Calculated properties

CHOH on O-precovered Mo(110) (10.7 O/nm²), 1.12 nm² surface supercell
functional: rev-vdW-DF2
remark: the layer has a lower arrangement that the search missed
shortest adsorbate-to-substrate C–Mo bond distance: 2.15 Å
shortest adsorbate-to-substrate O–Mo bond distance: 2.23 Å
length of the C–H bond in the adsorbed state: 1.10 Å
length of the C–O bond in the adsorbed state: 1.51 Å
length of the O–H bond in the adsorbed state: 0.99 Å